a-SiO2 with a surface OH coverage of 4.1 per nm², bis(2,4-dimethylpentadienyl)ruthenium adsorbed on a full inhibitor layer of bis(dimethylamino)dimethylsilane (bound by SiMe2(NMe2)2 + H* → SiC4H12N* + C2H7N; 2.1 per nm²), less one molecule per cell,, 1.45 nm² cell / r2SCAN+rVV10 (remark: not checked against measurements; one patch of a glass that a learned potential made; the reference layer relaxed to a lower form; the slab has a lower form) / adsorption energy for molecular (undissociated) adsorption, negative if favorable -0.78 eV
oxygen vacancy point defect in non-crystalline InGaZnO4, 168-atom sample no. 8 / HSE06 (remark: a learned potential made the glass; not checked against measurements; the RPA puts such levels lower in energy; corrected for the glass's own relaxation) / EC − ε(+2/0) with each charge state at its lowest-energy site -0.10 eV